First-principles data

Compound, Symmetry, System, Method, Remark, Result
gaseous dichlorobis(cyclopentadienyl)titanium (TiCp2Cl2), -, "Cl atom (bonded to Ti; one of 2 alike), isolated molecule", r2SCAN on r2SCAN+rVV10 geometries, -, "Bader effective charge of chlorine in the ground state -0.62 e; net Bader charge of the core-ionized chlorine atom, core-hole charge included 0.05 e"
"Pt adatom on Pt(111), ε_biax = −3%", -, -, r2SCAN+rVV10, not checked against measurements; the program warned about an electronic state, minimum activation energy for surface diffusion by hopping 0.287 eV
amorphous indium gallium oxide with an atomic In:Ga ratio of 1:5, -, "O atom (bonded to 2 In and 1 Ga; 2.73 Å from the defect) at an O vacancy holding one H (charge -1; as H on metal; the missing O was bonded to 3 Ga; nearest metals Ga at 1.8 Å, Ga at 1.9 Å, Ga at 2.2 Å, Ga at 3.3 Å and Ga at 3.9 Å)", r2SCAN, "not checked against measurements; a learned potential made the glass; metals trap two of the electrons, and in HSE06 such forms are almost never as stable as charge +1; without the cell's charged background, about 0.2 eV higher per unit of positive charge; with the core hole its sign may differ", initial-state O 1s binding energy relative to the average for oxygen in the defect-free film 0.14 eV; initial-state O 1s core-level binding energy shift relative to the same atom in the defect-free structure 0.27 eV
gas-phase dissociation InCl(OtBu) → InCl + OtBu, -, -, PBE0-D3(BJ)//ωB97X-D3(BJ), not checked against measurements, BDE at 0 K 1.12 eV
one Hf atom on free-standing graphene with a single C vacancy whose 3 rim atoms are replaced by N, -, -, r2SCAN+rVV10, this method missed its lab check, "binding strength at the deepest site, measured from the isolated atom (positive if bound) 6.67 eV; saddle-point energy for passing through, measured from the free-atom limit -4.79 eV; lowest-energy-site energy with respect to bulk hafnium 0.02 eV; E_f of the penetration transition state (μ_Hf = bulk Hf) 1.89 eV; energy of the lowest-energy site referenced to the adatom on the pristine sheet -5.03 eV; transition-state energy for passing through the sheet, relative to an adatom on the pristine sheet -3.15 eV"
GaBr3 on clean Cu(111), -, "coverage 1.14 per nm², intact", r2SCAN+rVV10, "at best metastable, as a reacted form is lower in r2SCAN+rVV10", net Bader charge of the adsorbate -0.50 e; ΔWF on adsorption 0.25 eV
baddeleyite (ZrO2), -, "Ag on the Zr site, in its lowest form at each charge", r2SCAN, not checked against measurements, "lowest diagonal component of the elastic dipole tensor in its principal axes, for charge state -3 and a Fermi level at the valence band edge (positive if it swells the crystal) 6.8 eV; elastic dipole tensor, middle principal component, q = -3, EF at VBM, positive if the defect expands the lattice 13.7 eV; largest principal elastic dipole component, q = -3, Fermi level referenced to and set at the VBM (positive sign for lattice dilation) 22.5 eV"
the gas-phase dissociative ionization e⁻ + Ti(OtBu)3 → Ti(OtBu)2⁺ + OtBu + 2 e⁻, -, -, ωB97M-V//ωB97X-D3(BJ), not checked against measurements, thermochemical threshold at 0 K 10.80 eV
BaPdAs, P-6m2, r2SCAN structure, r2SCAN with spin–orbit coupling, "without dispersion, so weakly bound layers or chains may lie too far apart", average carrier speed at the Fermi level 6.84 ×10⁵ m/s
reaction Al(CH3)(Cp)* → Al(Cp)* + CH3* on Al/Rh-terminated RhAl(110), -, -, harmonic transition-state theory on rev-vdW-DF2, this method missed its lab check on barriers, "log10(k1/s⁻¹), forward step, T = 200 °C 1.0; log10(k1/s⁻¹), forward step, T = 300 °C 3.3; log10(k1/s⁻¹), forward step, T = 400 °C 4.9; log10 kb (s⁻¹ per site, unit coverages) at 300 °C 4.7"
A-type La2O3, -, "Mn on the La site, net spin 3 μB at charge +1 and 4 μB at charge 0, in a metastable form at charge 0", HSE06, one charge is never the lowest (negative U), "offset ΔQ of the potential energy curve minima for charge states +1 and 0 3.12 amu^½ Å; largest atom displacement on changing charge state, +1/0 0.27 Å"
rearranged form of α-cristobalite SiO2(101) with NH2, -, "recoil ejection of NH2 from the surface, kick along the outward normal to the group NH2 as a whole, which has 1 N-Si bond to the surface and whose N lies 0.89 Å below the highest atom, 1.63 nm² cell at 0 K, one trajectory after a recoil of 6.516 eV", r2SCAN molecular dynamics, -, "maximum attractive force on the departing NH2 4.68 eV/Å; increase in NH2 height at maximum force F_max 0.520 Å; NH2 desorption angle, measured from the normal as it comes clear 32 degrees; E_trans,∥(NH2) on clearing the surface 0.20 eV; internal kinetic energy of NH2 at the moment of escape 0.08 eV; kinetic energy in the slab upon escape of the NH2 species 0.19 eV"
nitrided SiO2 on Si0.75Ge0.25(110) strained to Si, -, mean line of the regular Ge atoms inside the Si0.75Ge0.25 in a stack, r2SCAN ΔSCF on HSE06 geometries, one small model of the interface, "Ge 2p binding-energy shift from gaseous GeH4, with the solid referenced to the VBM of Si0.75Ge0.25 and the gas to the vacuum level -7.82 eV"
clean (110)-oriented NiAl surface, -, "surface Al atom (bonded to 6 Ni and 3 Al, and to N of the adsorbate; 0.2 Å above the adsorbate-free surface's top heavy atom) beside intact adsorbed SiH3(NEt2), coverage 1.08 per nm²", r2SCAN ΔSCF on r2SCAN+rVV10 geometries, "its lab check passed, but had no case like this", "Al 2p3/2 binding energy shift relative to the substrate peak 0.45 eV; Al 2p3/2 core-level shift excluding final-state screening, relative to the same line of the substrate 0.54 eV; Al 2p3/2 XPS shift due to final-state effects, measured from the substrate's own peak -0.09 eV"
amorphous InGaZnO4 with a low mass density of 5.24 g cm⁻³, -, "Zn atom (bonded to 4 O; 3.68 Å from the defect) at interstitial H (charge -1; as H on metal; nearest metals In at 1.8 Å, In at 2.8 Å, Ga at 3.0 Å, Zn at 3.2 Å and In at 3.3 Å)", LAK on r2SCAN geometries, such values missed their lab check; a learned potential made the glass; usually not the lowest form at this charge; includes a lasting rearrangement of the glass, nuclear quadrupole coupling constant C_Q of ⁶⁷Zn -19.1 MHz
"originally adsorbate-free Si(100) with buckled dimer rows in p(2×2) order, with 6.8 F nm⁻² added by adsorption", -, "removal of one surface atom as SiF2(g), 1.18 nm² cell", HSE06//r2SCAN+rVV10, not checked against measurements; an upper bound, "energy required for removal at the least strongly held site found, any ligands being taken from the surface 4.66 eV"
Pca2_1 HfO2 (011) slab in vacuum (4 cation layers), -, "polar axis c, with 1 × (OH⁻ added on the positive face and H⁺ added on the negative face) per 37 Å² cell", HSE06 on r2SCAN+rVV10 geometries, not checked against measurements, "γ_surf (mean of both faces, relative to the crystal and free H2O at 0 K) 1.02 J/m²; ΔE vs. bulk m-phase (P21/c) and free H2O at 0 K 663.4 meV per cation; parent bulk phase energy with the monoclinic (P21/c) bulk set to zero 72.4 meV per cation; adsorption energy ΔE_ads of H2O on the bare slab, normalized per pair of surface charges added (negative if stabilizing) -3.210 eV"
amorphous 1:4:1 indium-gallium-zinc oxide, -, "Ga atom (bonded to 4 O; 2.83 Å from the defect) at an O vacancy (charge 0; the missing O was bonded to 3 Ga; nearest metals Ga at 1.4 Å, Ga at 1.6 Å, Ga at 2.1 Å, Ga at 2.8 Å and Ga at 3.4 Å)", LAK on r2SCAN geometries, such values missed their lab check; a learned potential made the glass, NQCC C_Q for Ga-71 -14.3 MHz
"molecular O2 trapped interstitially in an amorphous In/Ga/Zn oxide, In:Ga:Zn = 2:1:2", -, "charge -2, as a peroxide ion, with O bonded to Ga at 2.01 Å, Zn at 2.14 Å, and O bonded to Ga at 2.04 Å, In at 2.17 Å", r2SCAN, a learned potential made the glass, length of the O-O bond 1.462 Å; wavenumber of the highest harmonic normal mode of the defect in a frozen host 922 cm⁻¹; average partial charge of that oxygen from Bader analysis -0.71 e
gaseous NbO(OMe), -, name: methoxooxoniobium, r2SCAN-D4//ωB97X-D3(BJ), not checked against measurements, vertical IP 7.17 eV; adiabatic ionisation potential (AIP) 6.94 eV; vertical EA 0.76 eV
ZnTe, F-43m, "hexagonal stacking inclusion, four layers thick, on (111), both faces together, repeated every 57 Å", HSE06 on r2SCAN geometries, not checked against measurements, calculated Eg without the fault 2.238 eV
"H-transfer step from adsorbed CH3C(C)CH3 to the W(110) surface, CH3C(C)CH3* → CH3C(C)CH2* + H*", -, -, rev-vdW-DF2, this method missed its lab check, transition-state energy relative to the adsorbed reactant 0.48 eV
oxygen vacancy (V_O) in amorphous indium gallium zinc oxide with In:Ga:Zn = 1:1:2, -, 162-atom sample no. 6, HSE06 (relaxed in HSE06) + transition-state theory with r2SCAN prefactors, a learned potential made the glass; not checked against measurements, "activation energy of the defect's diffusivity at charge +2, 100 to 400 °C 1.07 eV; Arrhenius pre-exponential of the diffusivity as log10(D0 in cm²/s), q = +2, T = 100–400 °C -1.6"
zincite (ZnO), -, Ag interstitial, HSE06, -, "d_min(Ag–O), q = +1 2.11 Å"
loss of one H from SiH3OC(CF3)(CHC(CF3)(O))* to form SiH2OC(CF3)(CHC(CF3)(O))* and H* on iridium (111), -, -, harmonic transition-state theory on rev-vdW-DF2, "this method missed its lab check on barriers; a pose with a barely broken bond is lower; the path may rise further; it probably has a faster way to split; only an estimate, as no saddle converged", "log10 kb (s⁻¹ per site, unit coverages) at 300 °C -14.1"
solid Mn(C5H4tBu)2, -, "molecular crystal, space group P21/c, 2 formula units per primitive cell", rev-vdW-DF2, -, mean Mn-C bond length 2.121 Å; min. intermol. C-H dist. 2.67 Å; nearest H–H distance between neighbouring molecules 2.16 Å; nearest C–C distance between neighbouring molecules 3.66 Å
Lu2Pd2In, P4/mbm, r2SCAN structure, LAK + Boltzmann transport with a constant mean free path, the same calculation in r2SCAN missed its lab check, "normal Hall coefficient at 295 K (low field along a, negative for n-type conduction) -1.87 ×10⁻¹⁰ m³/C; ordinary weak-field Hall coefficient at 295 K with the field along the c axis (negative for electron-like carriers) -5.37 ×10⁻¹⁰ m³/C; direction-averaged ordinary low-field Hall coefficient RH at 295 K (negative for electrons) -3.04 ×10⁻¹⁰ m³/C"
single gas-phase pair of neutral Cl and Ge atoms, -, "lowest electronic state found, spin-unrestricted", scalar-relativistic Hartree-Fock, unlike r2SCAN's, number of excess majority-spin electrons at a distance of 0.45 Å 3
wurtzite GaN, P6_3mc, "Er on the Ga site, neutral, 1e20 defects/cm³, averaged over directions", PBEsol (partly with r2SCAN force constants) + T-matrix and Boltzmann transport, "the same calculation in r2SCAN missed its lab check; from a small supercell, whose images affect the defect strongly", lattice thermal conductivity κL at 300 K in the mass-only approximation for defect scattering 118 W m-1 K-1; phonon thermal conductivity at 300 K with defect-induced force-constant changes but no mass difference 134 W m-1 K-1
"initially unpassivated, dimerized germanium (100) in the buckled p(2×2) structure, after taking up 6.3 HCl per nm² by adsorption", -, "removal of one surface atom as GeCl4(g), 1.28 nm² cell", RPBE//r2SCAN+rVV10, "not checked against measurements; a rebuilt layer, which a real surface needn't reach; an upper bound", "energy required for removal at the least strongly held site found, any ligands being taken from the surface 0.91 eV"
the gas-phase dissociative ionization e⁻ + InF(OH)2 → In(OH)2 + F⁺ + 2 e⁻, -, -, PBE0-D3(BJ)//ωB97X-D3(BJ), not checked against measurements, thermochemical threshold at 0 K 21.84 eV
first transition state in the aqueous cleavage of the Si-O bond of Si(OH)2F-OSiH3 (a cluster model of SiO2) by NH2OH (by its O), -, "3 further explicit waters, etchant at 1 mol/L, associative path; at this point: Si-O forms", ωB97M-V/SMD//B3LYP-D4, -, Wiberg index of the scissile Si–O bond to the leaving group 0.71; intrinsic atomic orbital partial charge on the central silicon atom 1.97 e; IAO-derived partial atomic charge on the O being displaced -1.03 e; Wiberg index of the developing Si···O bond 0.11